{"formula": "pyrochlore indium disilicate", "case": "cobalt atom occupying an indium lattice site, site fraction 1/8", "xc": "HSE", "remark": "doubtful: it includes the strain energy of another functional's geometry", "substitution energy [eV]": 1.4}
{"formula": "La₃O₆Y", "sg": "#148", "case": "nitrogen atom occupying an oxygen lattice site (site 1 of 2), site fraction 1/24", "xc": "r2SCAN+D3(BJ)", "substitution energy [eV]": 5.6}
{"formula": "Co₂Mo₃RuSi₃", "sg": "#156", "case": "gallium atom occupying a silicon lattice site (next to 3 Co, 3 Mo, 1 Ru and 3 Si), site fraction 1/12", "xc": "GGA-PBEsol", "substitution energy [eV]": 0.7}
{"formula": "As₄Ga₅Sb", "sg": "#82", "case": "cadmium atom occupying a gallium lattice site (next to 4 As), site fraction 1/20", "xc": "HSE", "remark": "doubtful", "substitution energy [eV]": 1.3}